Computed values

BH<sub>3</sub> on Cl/Rh(211) at an Cl precoverage of 5.6 atoms/nm², simulation cell of 1.07 nm² in the surface plane by RPBE//rev-vdW-DF2 (remark: the same calculation in rev-vdW-DF2 missed its lab check on clean surfaces) => energy of adsorption (negative = exothermic) -0.91 eV, E<sub>ads</sub> − E<sub>ads</sub>(clean surface), positive if weaker 1.25 eV
Ti(NMe2)4 adsorbed on bare rutile SnO2(110), coverage 0.78 per nm², intact by RPBE-D3//r²SCAN+rVV10 (remark: not checked against measurements; depends on the slab's thickness; at best metastable, as a reacted form is lower in r2SCAN+rVV10) => adsorption energy, defined as E(adsorbate/surface) − E(surface) − E(free adsorbate) -1.81 eV
HF on the Al/Ir-terminated (110) surface of IrAl at an initial F coverage of 11.7 atoms nm⁻², simulation cell of 1.02 nm² in the surface plane by r²SCAN+rVV10//rev-vdW-DF2 (remark: the same calculation in rev-vdW-DF2 missed its lab check on clean surfaces; the surface itself rearranges; the layer rearranges into a lower form than its reference; may include a further rebuilding of the surface) => energy of adsorption (negative = exothermic) -0.78 eV, E<sub>ads</sub> − E<sub>ads</sub>(clean surface), positive if weaker -0.47 eV
CH<sub>3</sub> on O/Mo(110) at an O precoverage of 8.0 atoms/nm², simulation cell of 1.12 nm² in the surface plane by rev-vdW-DF2 (remark: this method missed its lab check on clean surfaces) => energy of adsorption (negative = exothermic) -2.28 eV, E<sub>ads</sub> − E<sub>ads</sub>(clean surface), positive if weaker 0.40 eV
Ru(CO)<sub>5</sub>* on Al-terminated RuAl(100) precovered by CH<sub>3</sub>* at 6.2 nm⁻², simulation cell of 1.61 nm² in the surface plane by RPBE//rev-vdW-DF2 (remark: the same calculation in rev-vdW-DF2 missed its lab check on clean surfaces) => energy of adsorption (negative = exothermic) 1.92 eV, E<sub>ads</sub> − E<sub>ads</sub>(clean surface), positive if weaker 2.33 eV
SiMe3(NHSiMe3) adsorbed on amorphous HfO2 with 6.7 F per nm², coverage 0.84 × 10¹⁴ cm⁻², molecular state by r²SCAN+rVV10 (remark: not checked against measurements; one small patch, and a learned potential made the glass; the surface is metastable, as it has a lower form) => adsorption energy, defined as E(adsorbate/surface) − E(surface) − E(free adsorbate) -1.57 eV
F adatom on Ru(0001) precovered with 11.8 F atoms per nm², simulation cell of 1.02 nm² in the surface plane by r²SCAN+rVV10//rev-vdW-DF2 (remark: the same calculation in rev-vdW-DF2 missed its lab check on clean surfaces) => energy of adsorption (negative = exothermic) -3.05 eV, E<sub>ads</sub> − E<sub>ads</sub>(clean surface), positive if weaker 1.17 eV
CH<sub>3</sub>OH on Ir(211) with 9.1 preadsorbed CO per nm², simulation cell of 1.09 nm² in the surface plane by r²SCAN+rVV10//rev-vdW-DF2 (remark: the same calculation in rev-vdW-DF2 missed its lab check on clean surfaces) => energy of adsorption (negative = exothermic) -0.86 eV, E<sub>ads</sub> − E<sub>ads</sub>(clean surface), positive if weaker 0.25 eV
MoO<sub>2</sub>Cl<sub>2</sub> adsorption complex on OH-covered amorphous Ta<sub>2</sub>O<sub>5</sub>, with 4.7 OH groups/nm², coverage 0.79 × 10¹⁴ cm⁻², molecular state by RPBE-D3//r²SCAN+rVV10 (remark: not checked against measurements; distant slab atoms move, so it may depend on the cell's size; one small patch, and a learned potential made the glass; the surface is metastable, as it has a lower form) => adsorption energy, defined as E(adsorbate/surface) − E(surface) − E(free adsorbate) -1.15 eV
SiCl4 adsorbed on Si-terminated MnP-type RhSi(011) (axes b < a < c) precovered with 3.8 PF3 per nm², simulation cell of 1.58 nm² in the surface plane by rev-vdW-DF2 (remark: this method missed its lab check on clean surfaces) => energy of adsorption (negative = exothermic) -0.41 eV, E<sub>ads</sub> − E<sub>ads</sub>(clean surface), positive if weaker 0.02 eV
SiH3(NMe2) adsorbed on bare tetragonal SrTiO3(001), TiO2-ended, coverage 0.83 × 10¹⁴ cm⁻², molecular state by ωB97M-V//r²SCAN+rVV10 (remark: not checked against measurements; the real surface's reconstruction is left out) => adsorption energy, defined as E(adsorbate/surface) − E(surface) − E(free adsorbate) -2.45 eV
pyridine adsorbed on α-cristobalite SiO2(101) with 4.9 Cl per nm², coverage 0.61 × 10¹⁴ cm⁻², molecular state by rev-vdW-DF2//r²SCAN+rVV10 (remark: not checked against measurements) => adsorption energy, defined as E(adsorbate/surface) − E(surface) − E(free adsorbate) -0.33 eV
AlI3 adsorbed on Al/Ni-terminated NiAl(110) precovered with 3.0 Me-amd per nm², 1.64 nm² cell, Me-amd: N,N'-dimethylacetamidinate by r²SCAN+rVV10//rev-vdW-DF2 (remark: the same calculation in rev-vdW-DF2 missed its lab check on clean surfaces; a pose with a barely broken bond is lower; an adsorbed state may be short-lived; it may split as it lands) => energy of adsorption (negative = exothermic) -0.60 eV
CH<sub>4</sub> on Co/Si-terminated CoSi(100) with 6.8 preadsorbed CH<sub>3</sub> per nm², simulation cell of 1.17 nm² in the surface plane by rev-vdW-DF2 (remark: this method missed its lab check on clean surfaces) => energy of adsorption (negative = exothermic) -0.18 eV, E<sub>ads</sub> − E<sub>ads</sub>(clean surface), positive if weaker 0.04 eV
EtOH adsorbed on Si(111), with one OH on each top Si atom, coverage 0.87 × 10¹⁴ cm⁻², molecular state by HSE06-D3//r²SCAN+rVV10 (remark: not checked against measurements; an idealized termination) => adsorption energy, defined as E(adsorbate/surface) − E(surface) − E(free adsorbate) -0.83 eV
Co/Si-terminated CoSi<sub>2</sub>(110) with adsorbed SiF<sub>2</sub>I<sub>2</sub> by r²SCAN+rVV10//rev-vdW-DF2 (remark: the same calculation in rev-vdW-DF2 missed its lab check) => energy of adsorption (negative = exothermic) -0.89 eV, E<sub>f</sub> (vs. HF(g), SiH<sub>4</sub>(g), HI(g), H<sub>2</sub>(g)) -4.88 eV
SiH<sub>2</sub>I<sub>2</sub> coadsorbed with a pre-existing N(CH<sub>3</sub>)<sub>2</sub> adlayer (3.7 per nm²) on Si-terminated C54-TiSi<sub>2</sub>(111), simulation cell of 1.36 nm² in the surface plane by r²SCAN+rVV10//rev-vdW-DF2 (remark: the same calculation in rev-vdW-DF2 missed its lab check on clean surfaces; it may split as it lands) => energy of adsorption (negative = exothermic) -0.45 eV
SiCl<sub>3</sub>I(ads) on the mixed Ni–Si termination of NiSi(010) (unit cell edges b < a < c) by RPBE//rev-vdW-DF2 (remark: the same calculation in rev-vdW-DF2 missed its lab check) => energy of adsorption (negative = exothermic) 0.27 eV, E<sub>f</sub> (vs. HCl(g), SiH<sub>4</sub>(g), HI(g), H<sub>2</sub>(g)) -2.34 eV
WF<sub>6</sub> on Si-terminated tetragonal WSi<sub>2</sub>(112) with 14.5 preadsorbed F atoms per nm², simulation cell of 1.24 nm² in the surface plane by RPBE//rev-vdW-DF2 (remark: the same calculation in rev-vdW-DF2 missed its lab check on clean surfaces; the surface itself rearranges; the layer rearranges into a lower form than its reference; may include a further rebuilding of the surface) => energy of adsorption (negative = exothermic) 0.16 eV
SiHCl<sub>3</sub> on the Si-terminated (110) surface of Mo<sub>3</sub>Si precovered with 8.9 C/nm², simulation cell of 1.35 nm² in the surface plane by RPBE//rev-vdW-DF2 (remark: the same calculation in rev-vdW-DF2 missed its lab check on clean surfaces; the surface itself rearranges; may include a further rebuilding of the surface) => energy of adsorption (negative = exothermic) 0.30 eV
C2H6 adsorbed on Al-terminated Ni2Al3(10-11) by RPBE//rev-vdW-DF2 (remark: the same calculation in rev-vdW-DF2 missed its lab check) => energy of adsorption (negative = exothermic) 0.09 eV, formation energy referenced to gas-phase CH<sub>4</sub> and H<sub>2</sub> 0.91 eV
Si<sub>2</sub>Cl<sub>6</sub> on fluorinated anatase-phase TiO<sub>2</sub>(101) with terminal and bridging F densities of 5.2 and 5.2 nm⁻², coverage 0.86 × 10¹⁴ cm⁻², molecular state by rev-vdW-DF2//r²SCAN+rVV10 (remark: not checked against measurements) => adsorption energy, defined as E(adsorbate/surface) − E(surface) − E(free adsorbate) -0.37 eV
AlEt3 adsorbed on hydroxylated wurtzite ZnO(0001), with 5.6 bridging OH per nm², coverage 0.92 × 10¹⁴ cm⁻², molecular state by ωB97M-V//r²SCAN+rVV10 (remark: not checked against measurements; the slab has an unscreened polarization field; counts from the monomer, though the vapour can be largely dimers; at best metastable, as a reacted form is lower in r2SCAN+rVV10; a bond of the surface opens) => adsorption energy, defined as E(adsorbate/surface) − E(surface) − E(free adsorbate) -2.65 eV